## ordered In0.125Al0.875N (Cm), Ti at the Al position (TiAl), ordered alloy, 4b site with 4 N nearest neighbors at an average distance of 1.90 Å, Δμ_Ti = -3.77 eV and Δμ_Al = -3.06 eV relative to the elemental phases
r2SCAN with HSE06 band edges results
remark: not checked against measurements
defect formation energy ΔHD,q (q = +1, EF = EV): -1.68 eV
defect formation energy ΔHD,q (q = 0, EF = EV): 1.92 eV
defect formation energy ΔHD,q (q = -1, EF = EV): 6.70 eV
defect formation energy with EF halfway between the VBM and CBM: 0.59 eV

## wurtzite AlN (P63mc), Sb on Al's site, charge -2, no free-carrier scattering, 1e20 defects/cm³, averaged over directions
r2SCAN + T-matrix and Boltzmann transport results
remark: this method missed its lab check on dopants that give free carriers; the defect's scattering is probably a little low
lattice thermal conductivity κL at 200 K: 104 W/m·K
lattice thermal conductivity κL at 400 K: 69.4 W/m·K
lattice thermal conductivity κL at 600 K: 54.4 W/m·K

## hydroxylated (111)-oriented slab of bixbyite Y2O3 with 3.1 bridged OH groups per nm², surface Y atom (bonded to 5 O, and to S of the adsorbate; 1.5 Å below the adsorbate-free surface's top heavy atom; one of 3 alike) beside the adsorbed product of the step OH* + EtSH → SEt* + H2O, 0.52 nm⁻² coverage
r2SCAN+rVV10 results
remark: the product may have lower forms
shortest Y–O bond: 2.25 Å
length of the longest yttrium–oxygen bond: 2.28 Å
bond length between surface Y and adsorbate S: 3.02 Å

## aqueous Si-N bond scission in Si(NHSiH3)2(NH2)-NH2 (a cluster representing silicon nitride) by HF in the presence of H3O⁺, associative reaction path, 1 M etchant as a preformed complex, 3 added explicit waters
DLPNO-CCSD(T)/CBS//B3LYP-D4 plus ωB97M-V/SMD solvation results
remark: this method missed its lab check; in ωB97M-V/SMD it lies below a neighboring minimum, so is no barrier from that side
ΔG(TS2, 2 H transfers) vs. separated reactants at 25 °C: -57.7 kJ mol⁻¹

## fcc metallic lead, r²SCAN geometry
LAK + Boltzmann transport with a constant mean free path results
remark: the same calculation in r2SCAN missed its lab check; the mean Hall coefficient's sign depends on the scattering that is assumed
weak-field ordinary Hall coefficient at 295 K: -0.327 ×10⁻¹⁰ m³/C

## a single Ru adatom on Mo(110) with Pt in a quarter of its top layer
r2SCAN+rVV10 results
remark: the added element's arrangement is assumed
shortest distance to an Mo atom at the most stable adsorption site: 2.34 Å
perpendicular height over the clean surface's highest atom, in the most favorable site: 1.75 Å
Bader charge at the lowest-energy site: -0.43 e
abs(μ_spin) on the adatom (Hirshfeld, lowest site): 0.00 μ_B

## zircon-type hafnium orthosilicate, P at an interstitial site (P_i), lowest-energy state along the hop path
r2SCAN meta-GGA results
remark: not checked against measurements
ΔV_rel (q = -1, EF = EV): 15.2 Å3
relaxation volume in charge state -1 with the Fermi level at the conduction band minimum: 11.3 Å3

## Br-doped Ru(10-10) (one substitutional dopant, site 0.7 Å below the surface), Br moves off-site on relaxation
r2SCAN+rVV10 on rescaled rev-vdW-DF2 geometries results
remark: the same calculation in rev-vdW-DF2 missed its lab check on pure metals
reaction energy for substituting Br for Ru, consuming HBr(g) and yielding ½ H2(g) and Ru(s): -0.86 eV
segregation energy E_seg with respect to the same type of site at a depth of 4.6 Å (negative if this site is favoured): -5.53 eV

## hydrogenated amorphous silicon carbonitride (SiCN:H) with 21% H (modelled as Si46N32C26H28), one NH3 molecule, at one cell's bottleneck, in a ring of 8 Si, 3 C and 5 N atoms, centred 1.33 Å from the nearest atom of the undisturbed glass, closest contact H to H 1.70 Å, at the transition state
r2SCAN+rVV10 results
remark: the glass is a bond-switching model; bonds of the glass change; for the intact gas, which may also react with the glass; counted from a lower form of the glass; a lower path may be missing
molecular Bader charge: -0.02 e
max. bond length (molecule): 1.020 Å
maximum displacement d_max of any glass atom: 1.62 Å
glass strain energy: 1.31 eV

## amorphous InGaZnO4 (a-InGaZnO4), O atom (bonded to 2 In and 2 Zn; 3.17 Å from the defect) at interstitial H (charge +1; as a hydroxyl; nearest metals Ga at 2.5 Å, In at 2.7 Å, In at 2.8 Å, Ga at 3.1 Å and In at 3.1 Å)
r2SCAN meta-GGA results
remark: not checked against measurements; a learned potential made the glass; without the cell's charged background, about 0.2 eV higher per unit of positive charge; with the core hole its sign may differ
initial-state O 1s core-level shift (CLS) from the mean O binding energy in the defect-free film: 0.48 eV
initial-state O 1s core-level binding energy shift relative to the same atom in the defect-free structure: 0.08 eV

## CH3CC/β-Mo2N(001) (mixed Mo/N termination)
r2SCAN+rVV10//rev-vdW-DF2 results
remark: the same calculation in rev-vdW-DF2 missed its lab check
formation energy ΔEf with respect to gaseous CH4 and H2: 2.81 eV

## Σ75 (3 -4 0)/(2 -11 10) asymmetric GB (52.2°) of CsCl-type RuAl with Al occupying Ru sites, 5.99 antisites per square nanometer, most stable of the structures examined
r2SCAN + Landauer transport results
remark: this method missed its lab check on pure metals' clean boundaries; a lower structure may exist; may depend on the cell's size
ASR (area-specific resistance): 2.70 fΩ m²
average reflection probability R for electrons incident from the (3 -4 0) grain: 78.5 %
average reflection probability R for electrons incident from the (2 -11 10) grain: 78.6 %
areal Landauer conductance: 0.2913 ×10¹⁵ S/m²